First-principles data

Q: What does r2SCAN+rVV10//rev-vdW-DF2 give for the reaction (EtCp)* → cyclo[C(CH2CH2)CHCHCHCH]* + H* on Al/Ru-terminated RuAl(110) (remark: the same calculation in rev-vdW-DF2 missed its lab check; the slab's lower magnetic state isn't used)?
A: The activation barrier relative to the adsorbed reactant is 0.47 eV.

Task: estimate the r2SCAN+rVV10//rev-vdW-DF2 result for SiHCH₃* → CH₃* + SiH* on HfSi(210) (Si-term., b < c < a) (remark: the same calculation in rev-vdW-DF2 missed its lab check).
Answer: activation barrier relative to the adsorbed reactant 1.13 eV

Task: estimate the r2SCAN+rVV10//rev-vdW-DF2 result for the reaction Rh(EtCp)(chd)* → Rh(cyclo[CH2CHCHCHCHCH])(EtCp)* + H* on Rh(111) precovered with 5.7 NH per nm² (1.57 nm² cell, chd: 1,3-cyclohexadiene) (remark: the same calculation in rev-vdW-DF2 missed its lab check on clean surfaces' barriers; the slab's lower magnetic state isn't used).
Answer: activation barrier relative to the adsorbed reactant 1.34 eV and TS energy vs. gas-phase reactant 0.10 eV

Q: What does optB88-vdW//rev-vdW-DF2 give for the reaction NiCp(NO)* → Ni(Cp)* + NO* on Ni/Si-terminated NiSi(111) precovered with 5.2 CH3 per nm² (1.16 nm² cell) (remark: the same calculation in rev-vdW-DF2 missed its lab check on clean surfaces' barriers; the layer rearranges into a higher form than its reference, and a lower one may exist; an adsorbed state may be short-lived)?
A: The activation barrier relative to the adsorbed reactant is 0.34 eV.

Q: What does RPBE//rev-vdW-DF2 give for the reaction CH3CH(CH3)OH* → CH3CH(CH3)O* + H* on Ru(0001) precovered with 2.9 tmm per nm² (1.02 nm² cell, tmm: trimethylenemethane) (remark: the reactant is unbound in this method, so this means little)?
A: The activation barrier relative to the adsorbed reactant is 2.27 eV.

Q: What does optB88-vdW//rev-vdW-DF2 give for the reaction AlH3(N(CH3)3)* → AlH3* + N(CH3)3* on Al/Ir-terminated IrAl(110) precovered with 6.8 Cl per nm² (1.02 nm² cell) (remark: the same calculation in rev-vdW-DF2 missed its lab check on clean surfaces' barriers; it may split as it lands)?
A: The activation barrier relative to the adsorbed reactant is 0.89 eV.

Q: What does r2SCAN+rVV10//rev-vdW-DF2 give for the elementary step PH₃* → PH₂* + H* at the Co/Si-terminated (110) surface of CoSi₂ (remark: the same calculation in rev-vdW-DF2 missed its lab check)?
A: The activation barrier relative to the adsorbed reactant is 0.74 eV and the TS energy vs. gas-phase reactant is -0.79 eV.

Task: estimate the optB88-vdW//rev-vdW-DF2 result for adsorbed Me-amd decomposing to adsorbed CH₃NC(CH₃)NCH₂ and H on Cu(111) (Me-amd: N,N'-dimethylacetamidinate) (remark: the same calculation in rev-vdW-DF2 missed its lab check).
Answer: activation barrier relative to the adsorbed reactant 1.29 eV

Task: estimate the RPBE//rev-vdW-DF2 result for HCOOH* → CHOH* + O* on acac-precovered Ir(111) (3.1 acac/nm²) (1.61 nm² cell, acac: acetylacetonate) (remark: the layer rearranges into a lower form than its reference; the layer has a lower arrangement that the search missed; counts from the reactant's rearranged layer; the top may be too high, as its layer is in a higher form than the reactant's; the search may have missed a lower arrangement of the layer).
Answer: activation barrier relative to the adsorbed reactant 3.08 eV and Ea,rev (from separately adsorbed products) 0.79 eV

Q: What does optB88-vdW//rev-vdW-DF2 give for the reaction Al(iPr-amd)Cl* → AlCl* + iPr-amd* on Al/Cu-terminated η2-CuAl(001) (axes b < c < a) (iPr-amd: N,N'-diisopropylacetamidinate) (remark: the same calculation in rev-vdW-DF2 missed its lab check; DFT didn't follow the whole path)?
A: The activation barrier relative to the adsorbed reactant is 1.50 eV.

Q: What does r2SCAN+rVV10//rev-vdW-DF2 give for the reaction Ta(HN(CH3)2)(N(CH3)2)4N* → Ta(N(CH3)2)4N* + HN(CH3)2* on N-terminated ε-TaN(10-11) (remark: the same calculation in rev-vdW-DF2 missed its lab check)?
A: The activation barrier relative to the adsorbed reactant is 0.23 eV.

Task: estimate the rev-vdW-DF2 result for the surface step Co(CO)(NO)(ads) → Co(NO)(ads) + CO(ads) on Al/Co-terminated CoAl(110) with a preadsorbed O coverage of 11.0 nm⁻² (0.91 nm² cell) (remark: this method missed its lab check on clean surfaces' barriers; the surface itself rearranges; the program warned about an electronic state).
Answer: activation barrier relative to the adsorbed reactant 0.52 eV

Task: estimate the optB88-vdW//rev-vdW-DF2 result for SiCl₃OH(a) → SiCl₂OH(a) + Cl(a) on Si-terminated Mo₃Si(110) predosed to a coverage of 11.8 O atoms/nm² (1.35 nm² cell) (remark: the same calculation in rev-vdW-DF2 missed its lab check on clean surfaces' barriers; the surface itself rearranges; it may split as it lands; the layer has a lower arrangement that the search missed).
Answer: activation barrier relative to the adsorbed reactant 1.26 eV

Task: estimate the optB88-vdW//rev-vdW-DF2 result for SiH₃OCH(CH₃)₂(ads) → SiH₂OCH(CH₃)₂(ads) + H(ads) on C54-TiSi₂(131) (Si/Ti termination, a < b < c) (remark: the same calculation in rev-vdW-DF2 missed its lab check).
Answer: activation barrier relative to the adsorbed reactant 0.01 eV and TS energy vs. gas-phase reactant -1.88 eV

Task: estimate the optB88-vdW//rev-vdW-DF2 result for the reaction CH3NH2* → CH3* + NH2* on Al-terminated Ni2Al3(10-11) (remark: the same calculation in rev-vdW-DF2 missed its lab check).
Answer: activation barrier relative to the adsorbed reactant 1.61 eV and TS energy vs. gas-phase reactant 0.29 eV

Task: estimate the RPBE//rev-vdW-DF2 result for the reaction Al(C2H5)2(Cp)* → Al(C2H5)2* + (Cp)* on Al/Cu-terminated θ-CuAl2(101).
Answer: activation barrier relative to the adsorbed reactant 0.28 eV and TS energy vs. gas-phase reactant 0.34 eV

Q: What does rev-vdW-DF2 give for Me-amd loss from adsorbed Al(Me-amd)(CH₃)₂ on Al-terminated NiAl(100), giving adsorbed Al(CH₃)₂ and adsorbed Me-amd (Me-amd: N,N'-dimethylacetamidinate) (remark: this method missed its lab check; the barrier may be far too high, as the path may not begin at the reactant's lowest pose)?
A: The activation barrier relative to the adsorbed reactant is 0.74 eV and the TS energy vs. gas-phase reactant is -2.33 eV.

Q: What does rev-vdW-DF2 give for the reaction CH3OH* → CH3O* + H* on Mo(321) precovered with 7.2 Cl per nm² (1.11 nm² cell) (remark: this method missed its lab check on clean surfaces' barriers)?
A: The activation barrier relative to the adsorbed reactant is 0.28 eV, the Ea,rev (from separately adsorbed products) is 1.50 eV and the coverage-induced shift of the transition-state energy from its clean-surface value, both relative to the gas phase is 0.05 eV.

Q: What does rev-vdW-DF2 give for the elementary step cyclo[C(CH₃)(SiH₃)CHCHCHCH]* → cyclo[C(CH₃)(SiH₂)CHCHCHCH]* + H* on ZrSi₂(021) with Si termination (lattice setting c < a < b) (remark: this method missed its lab check)?
A: The activation barrier relative to the adsorbed reactant is 0.22 eV and the TS energy vs. gas-phase reactant is -1.11 eV.

Q: What does r2SCAN+rVV10//rev-vdW-DF2 give for the reaction Si₂H₆* → SiH₃SiH₂* + H* on Ni-terminated δ-Ni₂Si(100) (axes b < a < c) precovered with 13.4 Si per nm² (1.05 nm² cell) (remark: the same calculation in rev-vdW-DF2 missed its lab check on clean surfaces' barriers; the surface itself rearranges)?
A: The activation barrier relative to the adsorbed reactant is 0.31 eV, the Ea,rev (from separately adsorbed products) is 2.25 eV and the TS energy vs. gas-phase reactant is -0.13 eV.

Task: estimate the optB88-vdW//rev-vdW-DF2 result for the dissociation of adsorbed HBr into adsorbed Br and H on the Al-terminated (110) surface of D0₂₃-type ZrAl₃ (remark: the same calculation in rev-vdW-DF2 missed its lab check).
Answer: activation barrier relative to the adsorbed reactant 0.08 eV and TS energy vs. gas-phase reactant -0.25 eV

Task: estimate the optB88-vdW//rev-vdW-DF2 result for the loss of one O atom from adsorbed WO(C₆H₆) to the W(110) surface, leaving W(C₆H₆)* and O* (remark: the same calculation in rev-vdW-DF2 missed its lab check; an adsorbate's ring lies on the surface, and has nearly left its metal; the barrier may be far too high, as the path may not begin at the reactant's lowest pose).
Answer: activation barrier relative to the adsorbed reactant 1.10 eV

Task: estimate the r2SCAN+rVV10//rev-vdW-DF2 result for AlCl₃(ad) → AlCl₂(ad) + Cl(ad) on Al/Rh-terminated RhAl(110) precovered with CH₂CHCH₂ at 3.0 × 10¹⁴ cm⁻² (1.01 nm² cell) (remark: the same calculation in rev-vdW-DF2 missed its lab check on clean surfaces' barriers).
Answer: activation barrier relative to the adsorbed reactant 0.70 eV and TS energy vs. gas-phase reactant -1.86 eV

Q: What does r2SCAN+rVV10//rev-vdW-DF2 give for the reaction SiCH3* → CH3* + Si* on Si-terminated TaSi2(10-12) precovered with 11.8 Si per nm² (1.53 nm² cell) (remark: the same calculation in rev-vdW-DF2 missed its lab check on clean surfaces' barriers; the surface itself rearranges; the barrier may be too high, as the path starts above the reactants' lowest state)?
A: The activation barrier relative to the adsorbed reactant is 1.97 eV and the Ea,rev (from separately adsorbed products) is 2.36 eV.

Task: estimate the optB88-vdW//rev-vdW-DF2 result for the elementary step *CH₃CH₂CHC → *CH₃CHCHC + *H on tetragonal-phase MoSi₂(110) with mixed Mo/Si termination (remark: the same calculation in rev-vdW-DF2 missed its lab check).
Answer: activation barrier relative to the adsorbed reactant 0.73 eV

Task: estimate the r2SCAN+rVV10//rev-vdW-DF2 result for the SiH₃N(CH₃)₂* → N(CH₃)₂* + SiH₃* step on Si-terminated NbSi₂(101̄2) already holding 3.9 CH₃O* per nm² (1.53 nm² cell) (remark: the same calculation in rev-vdW-DF2 missed its lab check on clean surfaces' barriers; an adsorbed state may be short-lived; only an estimate, as no saddle converged; further bonds break past the saddle).
Answer: activation barrier relative to the adsorbed reactant 0.02 eV

Task: estimate the r2SCAN+rVV10//rev-vdW-DF2 result for the reaction CCNH* → CCN* + H* on Pt(111) (remark: the same calculation in rev-vdW-DF2 missed its lab check).
Answer: activation barrier relative to the adsorbed reactant 1.13 eV

Q: What does RPBE//rev-vdW-DF2 give for the reaction Ti(Cp)* → Ti* + (Cp)* on Si/Ti-terminated Ti5Si3(0001)?
A: The activation barrier relative to the adsorbed reactant is 1.82 eV.

Q: What does r2SCAN+rVV10//rev-vdW-DF2 give for the reaction H2* → 2 H* on Si-terminated MnP-type RhSi(011) (axes b < a < c) precovered with 15.2 H per nm² (1.58 nm² cell) (remark: the same calculation in rev-vdW-DF2 missed its lab check on clean surfaces' barriers)?
A: The activation barrier relative to the adsorbed reactant is 0.22 eV, the Ea,rev (from separately adsorbed products) is 0.14 eV and the coverage-induced shift of the transition-state energy from its clean-surface value, both relative to the gas phase is 0.08 eV.